Crystal & System & Method & Remark & Result \\
\hline
OH-terminated amorphous Al2O3 (7.2 OH nm⁻²) & reaction Mo(MeCp)(CO)2(NO) → Mo(MeCp)(CO)(NO)* + CO (Mo(MeCp)(CO)2(NO) = dicarbonyl(methylcyclopentadienyl)(nitrosyl)molybdenum) at a full inhibitor layer of acetylacetone (enol) (bound by Hacac + OH* → C5H7O2* + H2O; 3.6 per nm²), in-plane cell area 1.11 nm², pressure of the gas 10 Pa & transition-state theory on r2SCAN+rVV10 & not checked against measurements; a surface atom is drawn up, over an unknown barrier; an unconfirmed saddle; one patch of a glass that a learned potential made; the slab has a lower form; with estimated vibrations & log10 of the net rate per site in s⁻¹, ignoring competing reactions (150 °C) -26.1; log10 of the net rate per site in s⁻¹, ignoring competing reactions (250 °C) -21.6; log10 of the net rate per site in s⁻¹, ignoring competing reactions (350 °C) -18.5 \\
clean Mo(110) & reaction HfCl4 → HfCl3* + Cl* at a full inhibitor layer of pyridine (bound by pyridine → C5H4N* + ½ H2; 4.6 per nm²), less one molecule per cell,, in-plane cell area 1.54 nm², pressure of the gas 10 Pa & transition-state theory on optB88-vdW//r2SCAN+rVV10 & not checked against measurements; an unconfirmed saddle; the inhibitors move aside, over an unknown barrier; the product can fall back, so it assumes a further step that takes 1 s; with estimated vibrations & log10 of the net rate per site in s⁻¹, ignoring competing reactions (150 °C) -4.5; log10 of the net rate per site in s⁻¹, ignoring competing reactions (250 °C) -4.8; log10 of the net rate per site in s⁻¹, ignoring competing reactions (350 °C) -6.2 \\
clean TiN(100) & reaction [C4H9S]* + MoO2Br2 → Br* + [C4H9S]MoO2Br at a full inhibitor layer of butanethiol (bound by BuSH → C4H9S* + ½ H2; 5.6 per nm²), in-plane cell area 1.78 nm², pressure of the gas 10 Pa & transition-state theory on rev-vdW-DF2//r2SCAN+rVV10 & not checked against measurements; from a constrained structure, not a true saddle; other bonds change too; the reference layer relaxed to a lower form; the top may be a constrained point on the way into the layer; with estimated vibrations & log10 of the net rate per site in s⁻¹, ignoring competing reactions (250 °C) -18.4; log10 of the net rate per site in s⁻¹, ignoring competing reactions (400 °C) -14.4; log10 of the net rate per site in s⁻¹, ignoring competing reactions (550 °C) -11.9 \\
beta-Si3N4 (0001) with 6.0 OH and 6.0 NH groups per nm² & reaction O-H* + Ru(EtCp)2 → O-Ru(EtCp)* + EtCpH (Ru(EtCp)2 = bis(ethylcyclopentadienyl)ruthenium) at a full inhibitor layer of (dimethylamino)trimethylsilane (bound by SiMe3(NMe2) + H* → SiC3H9* + C2H7N; 2.0 per nm²), in-plane cell area 1.50 nm², pressure of the gas 10 Pa & transition-state theory on rev-vdW-DF2//r2SCAN+rVV10 & not checked against measurements; an unconfirmed saddle; the slab has a lower form; with estimated vibrations & log10 of the net rate per site in s⁻¹, ignoring competing reactions (150 °C) -36.4; log10 of the net rate per site in s⁻¹, ignoring competing reactions (250 °C) -29.7; log10 of the net rate per site in s⁻¹, ignoring competing reactions (350 °C) -25.1 \\
OH-terminated amorphous TiO2 (4.1 OH nm⁻²) & reaction O-H* + TiCl4 → O-TiCl3* + HCl at a full inhibitor layer of acetic acid (bound by AcOH + OH* → C2H3O2* + H2O; 4.1 per nm²), less one molecule per cell,, in-plane cell area 1.46 nm², pressure of the gas 10 Pa & transition-state theory on optB88-vdW//r2SCAN+rVV10 & not checked against measurements; one patch of a glass that a learned potential made; with estimated vibrations & log10 of the net rate per site in s⁻¹, ignoring competing reactions (150 °C) 4.3; log10 of the net rate per site in s⁻¹, ignoring competing reactions (250 °C) 4.1; log10 of the net rate per site in s⁻¹, ignoring competing reactions (350 °C) 3.7 \\
SiOCH model surface of methylated a-SiO2 (2.8 Si-CH3/nm², 1.4 OH/nm²) & reaction O-H* + Ru(EtCp)2 → O-Ru(EtCp)* + EtCpH (Ru(EtCp)2 = bis(ethylcyclopentadienyl)ruthenium) at a full inhibitor layer of 1,3-diisopropylimidazol-2-ylidene (bound by IiPr + H* → C9H17N2*; 0.7 per nm²), in-plane cell area 1.45 nm², pressure of the gas 10 Pa & transition-state theory on rev-vdW-DF2//r2SCAN+rVV10 & not checked against measurements; one patch of a glass that a learned potential made; the slab may have a lower form; with estimated vibrations & log10 of the net rate per site in s⁻¹, ignoring competing reactions (150 °C) -27.9; log10 of the net rate per site in s⁻¹, ignoring competing reactions (250 °C) -21.9; log10 of the net rate per site in s⁻¹, ignoring competing reactions (350 °C) -18.1 \\
bare W(110) & reaction Hf(NEtMe)4 → Hf(NEtMe)3* + NEtMe* (Hf(NEtMe)4 = tetrakis(ethylmethylamido)hafnium) at a full inhibitor layer of ethanol (bound by EtOH → C2H5O* + ½ H2; 6.7 per nm²), less one molecule per cell,, 1.48 nm² cell, gas at 10 Pa & transition-state theory on r2SCAN+rVV10 & not checked against measurements; a higher saddle may lie on the way; a product has no bond to the surface, and might desorb; from a constrained structure, not a true saddle; the product can fall back, so it assumes a further step that takes 1 s; the reference layer relaxed to a lower form; with estimated vibrations & log10 of the net rate per site in s⁻¹, ignoring competing reactions (150 °C) -39.1; log10 of the net rate per site in s⁻¹, ignoring competing reactions (250 °C) -33.4; log10 of the net rate per site in s⁻¹, ignoring competing reactions (350 °C) -31.1 \\
clean Ru(0001) & reaction HfCp(NMe2)3 → C11H22HfN3* + H* (by C-H scission; HfCp(NMe2)3 = (cyclopentadienyl)tris(dimethylamido)hafnium) at a full inhibitor layer of trimethylamine (bound by NMe3 → C3H8N* + ½ H2; 3.2 per nm²), less one molecule per cell,, in-plane cell area 1.57 nm², pressure of the gas 10 Pa & transition-state theory on rev-vdW-DF2//r2SCAN+rVV10 & not checked against measurements; assumes that the H is carried off; with estimated vibrations & log10 of the net rate per site in s⁻¹, ignoring competing reactions (150 °C) -1.6; log10 of the net rate per site in s⁻¹, ignoring competing reactions (250 °C) -2.6; log10 of the net rate per site in s⁻¹, ignoring competing reactions (350 °C) -3.3 \\
bare Pt(111) & reaction HfCl4 → HfCl3* + Cl* at a full inhibitor layer of (dimethylamino)trimethylsilane (bound by SiMe3(NMe2) → SiC5H14N* + ½ H2; 1.8 per nm²), 1.67 nm² cell, gas at 10 Pa & transition-state theory on rev-vdW-DF2//r2SCAN+rVV10 & not checked against measurements; from a constrained structure, not a true saddle; the inhibitors move aside, over an unknown barrier; the product can fall back, so it assumes a further step that takes 1 s; the top may be a constrained point on the way into the layer; with estimated vibrations & log10 of the net rate per site in s⁻¹, ignoring competing reactions (150 °C) -3.5; log10 of the net rate per site in s⁻¹, ignoring competing reactions (250 °C) -5.2; log10 of the net rate per site in s⁻¹, ignoring competing reactions (350 °C) -6.3 \\
bare Cu(111) & reaction AlMe2(OiPr) → AlMe2* + OiPr* (AlMe2(OiPr) = isopropoxodimethylaluminium), 0.88 nm² cell, gas at 10 Pa & transition-state theory on rev-vdW-DF2//r2SCAN+rVV10 & this method missed its lab check on sticking probabilities; the product can fall back, so it assumes a further step that takes 1 s; with estimated vibrations & log10 of the net rate per site in s⁻¹, ignoring competing reactions (150 °C) -9.4; log10 of the net rate per site in s⁻¹, ignoring competing reactions (250 °C) -10.4; log10 of the net rate per site in s⁻¹, ignoring competing reactions (350 °C) -11.1; log10 of the net rate per site in s⁻¹, ignoring competing reactions (450 °C) -11.5 \\
OH-terminated amorphous HfO2 (6.7 OH nm⁻²) & reaction [C4H10O3P]H* + Ru(EtCp)2 → [C4H10O3P]Ru(EtCp)* + EtCpH (Ru(EtCp)2 = bis(ethylcyclopentadienyl)ruthenium) at a full inhibitor layer of butylphosphonic acid (bound by BuPO3H2 + OH* → PC4H10O3* + H2O; 3.3 per nm²), in-plane cell area 1.19 nm², pressure of the gas 10 Pa & transition-state theory on rev-vdW-DF2//r2SCAN+rVV10 & not checked against measurements; from a constrained structure, not a true saddle; one patch of a glass that a learned potential made; with estimated vibrations & log10 of the net rate per site in s⁻¹, ignoring competing reactions (150 °C) -27.2; log10 of the net rate per site in s⁻¹, ignoring competing reactions (250 °C) -22.4; log10 of the net rate per site in s⁻¹, ignoring competing reactions (350 °C) -19.1 \\
amorphous WO3 with an OH density of 4.1 nm⁻², as a model of native W oxide & reaction [C4H12NSi]H* + HfCl4 → [C4H12NSi]HfCl3* + HCl at a full inhibitor layer of bis(dimethylamino)dimethylsilane (bound by SiMe2(NMe2)2 + 2 H* → SiC4H13N* + C2H7N; 2.0 per nm²), in-plane cell area 1.46 nm², pressure of the gas 10 Pa & transition-state theory on r2SCAN+rVV10 & not checked against measurements; a product has no bond to the surface, and might desorb; from a constrained structure, not a true saddle; one patch of a glass that a learned potential made; other bonds change too; the products lie above the transition state; the reference layer relaxed to a lower form; with estimated vibrations & log10 of the net rate per site in s⁻¹, ignoring competing reactions (150 °C) -4.6; log10 of the net rate per site in s⁻¹, ignoring competing reactions (250 °C) -1.6; log10 of the net rate per site in s⁻¹, ignoring competing reactions (350 °C) -1.0 \\